Computed values

Formula & Space group & System & Functional & Remark & Result \\
\hline
CaGa₄O₇ & C2/c, no. 15 & mercury substitutional on gallium (HgGa) (site 2 of 2), site fraction 1/8 & SOGGA11 & - & net μ_spin per cell 1 μB; largest local magnetic moment (spin contribution) 0.374 μB \\
CaCuAs & P31m, no. 157 & nickel substitutional on copper (NiCu), site fraction 1/9 & DFT (LDA) & doubtful & net μ_spin per cell 0.479 μB; largest local magnetic moment (spin contribution) 0.238 μB \\
silica & P1, no. 1 & neutral boron interstitial defect (Bᵢ), 24-atom host supercell & TM & - & net μ_spin per cell 1 μB; largest local magnetic moment (spin contribution) 0.332 μB \\
Ba2LaTaO6 & C2/m & Rb substituting for Ba, 25% Rb & DFT-r2SCAN & - & net μ_spin per cell 1 μB; largest local magnetic moment (spin contribution) 0.554 μB \\
petedunnite (CaZnSi2O6) & C2/c & Ga substituting for Si, 1 in 8 & DFT-r2SCAN & - & net μ_spin per cell 1 μB; largest local magnetic moment (spin contribution) 0.373 μB \\
CoFe & P-6m2, no. 187 & aluminum substitutional on iron (AlFe), site fraction 1/18 & r2SCAN+rVV10 & doubtful & net μ_spin per cell 77.94 μB \\
beta-silver aluminate & - & vanadium substitutional on silver, site fraction 1/8 & DFT-r2SCAN & doubtful: the moment doesn't fit the electron count, so bands are partly filled on this k-mesh & net μ_spin per cell 2.993 μB; largest local magnetic moment (spin contribution) 2.369 μB \\
LiBaBO₃ & P2₁/c, no. 14 & germanium substitutional on boron (GeB), site fraction 1/8 & optB86b-vdW & - & net μ_spin per cell 1 μB; largest local magnetic moment (spin contribution) 0.251 μB \\
HgRhF₆ & R-3, no. 148 & neutral rhodium self-interstitial (Rhᵢ), 32-atom host supercell & DFT (LDA) & - & net μ_spin per cell 1 μB; largest local magnetic moment (spin contribution) 0.229 μB \\
stannite Cu₂CdSnTe₄ & - & molybdenum substitutional on cadmium (MoCd), site fraction 1/4 & DFT-PBEsol & doubtful: the moment doesn't fit the electron count, so bands are partly filled on this k-mesh & net μ_spin per cell 1.315 μB; largest local magnetic moment (spin contribution) 0.804 μB \\
zinc gallium selenide & P-42m, no. 111 & germanium substitutional on gallium (GeGa), site fraction 1/8 & DFT (LDA) & doubtful & net μ_spin per cell 0.003 μB; largest local magnetic moment (spin contribution) 0.000 μB \\
CsZnAs & P-6m2, no. 187 & neutral vacancy on the zinc sublattice (VZn), 36-atom host supercell & DFT-r2SCAN & doubtful: the moment doesn't fit the electron count, so bands are partly filled on this k-mesh & net μ_spin per cell 1 μB; largest local magnetic moment (spin contribution) 0.119 μB \\
Fe₃Co₂Ni₇ & Pmmm, no. 47 & gold substitutional on nickel (AuNi) (site 4 of 4), doped with 14.3% gold & DFT-PBEsol & doubtful & net μ_spin per cell 15.12 μB \\
Mn₂Cr₃GaS₈ & R-3m, no. 166 & iron substitutional on manganese (FeMn), site fraction 1/4 & GAM & - & net μ_spin per cell 1 μB; largest local magnetic moment (spin contribution) 4.335 μB \\
strontium tellurate & I4₁/a, no. 88 & neutral vacancy on the tellurium sublattice (VTe), 24-atom host supercell & DFT-r2SCAN & - & net μ_spin per cell 6 μB \\
CaLa₂O₄ & Fd-3m, no. 227 & nitrogen substitutional on oxygen (NO), site fraction 1/32 & DFT-r2SCAN & - & net μ_spin per cell 1 μB \\
reidite (ZrSiO4) & I41/a & Ir substituting for Zr, 1 in 8 & rVV10 & - & net μ_spin per cell 0.999 μB; largest local magnetic moment (spin contribution) 0.653 μB \\
CdAl2S3Se & P1 & neutral Cd-on-Al antisite (site 1 of 2), 35-atom cell & r2SCAN+rVV10 & - & net μ_spin per cell 1 μB; largest local magnetic moment (spin contribution) 0.160 μB \\
K₆CuSi₂O₈ & P-1, no. 2 & sulfur substitutional on oxygen (SO) (site 3 of 4), doped with 12.5% sulfur & DFT-r2SCAN & - & net μ_spin per cell 1 μB; largest local magnetic moment (spin contribution) 0.558 μB \\
IrCo & I41/amd & neutral Co vacancy, 36-atom cell & BEEF-vdW & doubtful & net μ_spin per cell 16.38 μB \\
TiSnPt₂S₈ & P3m1, no. 156 & neutral tin self-interstitial (Snᵢ), 36-atom host supercell & optB88-vdW & doubtful & net μ_spin per cell 0.000 μB \\
MgNbRuAl & F-43m & neutral Ru-on-Al antisite, 32-atom cell & optB86b-vdW & doubtful: the moment doesn't fit the electron count, so bands are partly filled on this k-mesh & net μ_spin per cell 4.096 μB; largest local magnetic moment (spin contribution) 1.552 μB \\
Cs₂PdH₄ & P4₂/mnm, no. 136 & neutral hydrogen self-interstitial (Hᵢ), 28-atom host supercell & DFT-PBEsol & - & net μ_spin per cell 1 μB; largest local magnetic moment (spin contribution) 0.315 μB \\
CrIr₂Rh & P4/mmm, no. 123 & neutral vacancy on the rhodium sublattice (VRh), 32-atom host supercell & DFT-r2SCAN & doubtful & net μ_spin per cell 12.82 μB \\